DFT results

1. zincblende GeSi (space group #216), Pt_Si, chemical potentials referenced to the elemental phases: HSE06 (remark: a hybrid suits this metal reservoir poorly; not checked against measurements) defect formation energy at mid-gap 0.74 eV, thermodynamically stable charge state at EF = E_VBM + Eg/2 0.00 e, formation energy (charge +1, Fermi level at VBM) 0.51 eV, formation energy (charge 0, Fermi level at VBM) 0.74 eV, formation energy (charge -1, Fermi level at VBM) 1.52 eV
2. hexagonal lanthanum oxide, Ti_La, chemical potentials referenced to the elemental phases: r2SCAN with HSE06 band edges (remark: not checked against measurements) defect formation energy at mid-gap 0.72 eV, thermodynamically stable charge state at EF = E_VBM + Eg/2 1 e
3. cubic boron arsenide, Al_B, chemical potentials referenced to the elemental phases: rev-vdW-DF2 with HSE06 band edges (remark: not checked against measurements) defect formation energy at mid-gap 1.16 eV, thermodynamically stable charge state at EF = E_VBM + Eg/2 0.00 e
4. ZrO2 (space group Pca21), interstitial Cu, with the pure elements as reservoirs: HSE06 (remark: a lower state may be missing; not checked against measurements) defect formation energy at mid-gap 2.93 eV, thermodynamically stable charge state at EF = E_VBM + Eg/2 1 e, formation energy (charge +3, Fermi level at VBM) -2.47 eV, formation energy (charge +2, Fermi level at VBM) -1.99 eV, formation energy (charge +1, Fermi level at VBM) 0.17 eV, formation energy (charge -1, Fermi level at VBM) 9.24 eV
5. 3R-MoS2 (space group R3m), Ru on Mo's site, with the pure elements as reservoirs: rev-vdW-DF2 with HSE06 band edges (remark: not checked against measurements) defect formation energy at mid-gap 2.97 eV, thermodynamically stable charge state at EF = E_VBM + Eg/2 0.00 e
6. HZO (space group #4), N_i, chemically ordered alloy, elemental reservoirs (Δμi = 0 for all species): r2SCAN with HSE06 band edges (remark: a lower state may be missing; not checked against measurements) defect formation energy at mid-gap 4.46 eV, thermodynamically stable charge state at EF = E_VBM + Eg/2 -1 e
7. tungsten trioxide (space group #14), Ta_W, chemical potentials referenced to the elemental phases: rev-vdW-DF2 with HSE06 band edges (remark: not checked against measurements) defect formation energy at mid-gap -0.84 eV, thermodynamically stable charge state at EF = E_VBM + Eg/2 -1 e
8. Al1 As4 In3 (space group #215), N_As, chemically ordered alloy, elemental reservoirs (Δμi = 0 for all species): HSE06 (remark: not checked against measurements) defect formation energy at mid-gap 1.41 eV, thermodynamically stable charge state at EF = E_VBM + Eg/2 0.00 e, formation energy (charge 0, Fermi level at VBM) 1.41 eV
9. ZnInGaO4 (space group R3m), interstitial Li, with the pure elements as reservoirs: HSE06 (remark: a lower state may be missing; not checked against measurements) defect formation energy at mid-gap -2.04 eV, thermodynamically stable charge state at EF = E_VBM + Eg/2 1 e, formation energy (charge +1, Fermi level at VBM) -3.57 eV
10. indium arsenide, Cl_As, chemical potentials referenced to the elemental phases: rev-vdW-DF2 with HSE06 band edges (remark: not checked against measurements) defect formation energy at mid-gap -0.91 eV, thermodynamically stable charge state at EF = E_VBM + Eg/2 2 e
11. rhombohedral yttrium oxyfluoride (space group #166), Ru_Y, chemical potentials referenced to the elemental phases: r2SCAN with HSE06 band edges (remark: not checked against measurements) defect formation energy at mid-gap 9.92 eV, thermodynamically stable charge state at EF = E_VBM + Eg/2 0.00 e
12. indium antimonide, N_i, chemical potentials referenced to the elemental phases: rev-vdW-DF2 with HSE06 band edges (remark: an unsure finite-size correction; a lower state may be missing; not checked against measurements) defect formation energy at mid-gap 2.66 eV, thermodynamically stable charge state at EF = E_VBM + Eg/2 1 e
13. 4H-silicon carbide (space group #186), Ru_Si, Wyckoff 2b, 4 × C at ⟨d⟩ = 1.89 Å, all Δμ = 0 relative to the elements: HSE06 (remark: a hybrid suits this metal reservoir poorly; not checked against measurements) defect formation energy at mid-gap 3.80 eV, thermodynamically stable charge state at EF = E_VBM + Eg/2 0.00 e, formation energy (charge +1, Fermi level at VBM) 3.09 eV, formation energy (charge 0, Fermi level at VBM) 3.80 eV, formation energy (charge -1, Fermi level at VBM) 6.49 eV
14. aluminum antimonide, Cr_i, chemical potentials referenced to the elemental phases: HSE06 (remark: a lower state may be missing; a hybrid suits this metal reservoir poorly; not checked against measurements) defect formation energy at mid-gap 1.24 eV, thermodynamically stable charge state at EF = E_VBM + Eg/2 1 e, formation energy (charge +1, Fermi level at VBM) 0.36 eV
15. zinc oxide, Ta_i, chemical potentials referenced to the elemental phases: rev-vdW-DF2 with HSE06 band edges (remark: a lower state may be missing; an unsure finite-size correction; not checked against measurements) defect formation energy at mid-gap -1.07 eV, thermodynamically stable charge state at EF = E_VBM + Eg/2 5 e
16. greenockite (cadmium sulfide), Al_Cd, chemical potentials referenced to the elemental phases: r2SCAN+rVV10 with HSE06 band edges (remark: not checked against measurements) defect formation energy at mid-gap -1.53 eV, thermodynamically stable charge state at EF = E_VBM + Eg/2 1 e
17. monoclinic hafnium oxide (space group #14), Al_i, chemical potentials referenced to the elemental phases: HSE06 (remark: a lower state may be missing; not checked against measurements) defect formation energy at mid-gap -0.37 eV, thermodynamically stable charge state at EF = E_VBM + Eg/2 3 e, formation energy (charge +3, Fermi level at VBM) -8.90 eV, formation energy (charge +1, Fermi level at VBM) -0.06 eV
18. alpha-germanium telluride (space group #160), Mo_Ge, chemical potentials referenced to the elemental phases: rev-vdW-DF2 with HSE06 band edges (remark: not checked against measurements) defect formation energy at mid-gap 1.80 eV, thermodynamically stable charge state at EF = E_VBM + Eg/2 1 e
19. tetragonal germanium dioxide, N_i, chemical potentials referenced to the elemental phases: r2SCAN with HSE06 band edges (remark: a lower state may be missing; not checked against measurements) defect formation energy at mid-gap 6.42 eV, thermodynamically stable charge state at EF = E_VBM + Eg/2 0.00 e
20. zinc-blende GaSb (space group F-43m), F on Sb's site, with the pure elements as reservoirs: r2SCAN+rVV10 with HSE06 band edges (remark: an unsure finite-size correction; not checked against measurements) defect formation energy at mid-gap -1.01 eV, thermodynamically stable charge state at EF = E_VBM + Eg/2 -2 e
21. cadmoselite (cadmium selenide), Ga_Cd, chemical potentials referenced to the elemental phases: HSE06 (remark: not checked against measurements) defect formation energy at mid-gap -0.30 eV, thermodynamically stable charge state at EF = E_VBM + Eg/2 1 e, formation energy (charge +1, Fermi level at VBM) -1.09 eV
22. beta-gallium oxide, Mo_Ga, 4i site, CN = 4 (O), d_avg = 1.85 Å, each μ equal to that of the pure element: r2SCAN with HSE06 band edges (remark: not checked against measurements) defect formation energy at mid-gap 0.46 eV, thermodynamically stable charge state at EF = E_VBM + Eg/2 2 e
23. zinc-blende BP (space group F-43m), Al on B's site, with the pure elements as reservoirs: HSE06 (remark: not checked against measurements) defect formation energy at mid-gap 1.99 eV, thermodynamically stable charge state at EF = E_VBM + Eg/2 0.00 e, formation energy (charge 0, Fermi level at VBM) 1.99 eV
24. zincblende aluminum phosphide (space group #216), Mg_i, chemical potentials referenced to the elemental phases: r2SCAN with HSE06 band edges (remark: a lower state may be missing; not checked against measurements) defect formation energy at mid-gap 0.98 eV, thermodynamically stable charge state at EF = E_VBM + Eg/2 2 e